B20 RuGe in P213, #198 (ε_biax = +0.75% in the (111) plane) was studied in PBEsol, where its mean atomic volume equals 14.2 Å³ per atom. Within PBEsol, tetragonal Mg2LaCu2 in I4/mmm, #139 (in the unit cell of Mg2LaPt2) is found to have a near-Fermi-level density of states (DOS, window half-width ≈ 0.2 eV) of 0.621 states/eV per atom, an orientationally averaged unscreened plasma frequency of 5.313 eV, a basal-plane Drude plasma energy ħω_p of 5.372 eV, an intraband plasma frequency ω_p (E ∥ c) of 5.192 eV, a ρ_0λ averaged over transport directions of 10.83 10⁻¹⁶ Ω m² and a ρ_0λ within the basal plane of 10.93 10⁻¹⁶ Ω m². trigonal Ga2AlP2Sb in P3m1, #156 (P = 1.5 GPa) was studied in HSEsol, where its calculated direct band gap equals 0.530 eV. Mo2W3N5 in P-6m2 was studied in PET-MAD-S 1.6 (machine-learned potential), where its mean atomic volume equals 10.1 Å³ per atom. trigonal InGaBP3 in P3m1, #156 was studied in LDA (remark: doubtful: the gap is so narrow that the bands may be inverted), where its CBM effective mass equals 0.14 m_e. Within PBEsol, cubic BaSrGa in F-43m, #216 is found to have a bulk modulus of 21 GPa. Within GFN1-xTB (tight binding), In5N4P in R3m is found to have a mean atomic volume of 19.1 Å³ per atom. rhombohedral La4Mg3Ga in R-3m, #166 was studied in HISS, where its calculated E_g equals 0.00 eV. tetragonal RbGaTe2 in I4/mcm, #140 was studied in HSE06, where its calculated E_g equals 1.66 eV. ZrVO4 in Pc was studied in PBEsol, where its near-Fermi-level density of states (DOS, window half-width ≈ 0.4 eV) equals 0.345 states/eV per atom, its spin polarization near the Fermi level equals 93.81 % and its max. atomic spin moment m_s equals 0.812 μ_B. trigonal Cu3O in P-31m, #162 was studied in LDA (VWN), where its calculated E_g equals 0.00 eV. Within evGW@r2SCAN, monoclinic K2HfCl2I4 in C2/m, #12 (uniaxial [001] strain of -1.2%) is found to have a calculated E_g of 4.98 eV. Within vdW-DF2, Na2ThBr3Cl3 in P31m is found to have a mean atomic volume of 32.2 Å³ per atom. Within r2SCAN, monoclinic HfSn3O8 in P2/m, #10 is found to have a formation energy of -2.34 eV/atom. monoclinic MnRuP4 in P2/m, #10 was studied in r2SCAN+rVV10, where its net spin moment equals 0.17 μB per atom. Within PBEsol, hexagonal TiIrPt in P63/mmc, #194 (remark: without LO-TO splitting) is found to have a highest phonon wavenumber at q = 0 (without LO–TO splitting) of 279 cm-1. monoclinic Sn2O3 (tin sesquioxide) in C2/m, #12 was studied in LDA, where its mean atomic volume equals 14.6 Å³ per atom. Al2AsSb in P-4m2 (+2.4% biaxial strain in the (001) plane, other dimensions held) was studied in r2SCANh, where its calculated direct band gap equals 1.472 eV, its strain energy E_s equals 12.99 meV per atom and its mean in-plane stress (negative in compression) equals 3.273 GPa. Within r2SCAN+rVV10, Ti4STe7 in P3m1 (on the lattice of Mo4STe7) is found to have a minimum optical phonon frequency ω_min at the Γ point (imaginary modes negative) of 14.35 cm-1. Mo2Al in Cmcm was studied in PBEsol, where its bulk modulus equals 212 GPa. tetragonal Pb2HgSnTe4 in P4mm, #99 was studied in TPSS, where its calculated E_g equals 0.00 eV. rhombohedral LiGeAs in R3m, #160 was studied in r2SCAN+D3(BJ), where its near-Fermi-level density of states (DOS, window half-width ≈ 0.4 eV) equals 0.066 states/eV per atom. tetragonal TiTaIn2 in P4/mmm, #123 was studied in HSE06, where its formation energy equals -0.06 eV/atom. Within LDA, BiSbS2Te in P2/m is found to have a mean atomic volume of 26.2 Å³ per atom.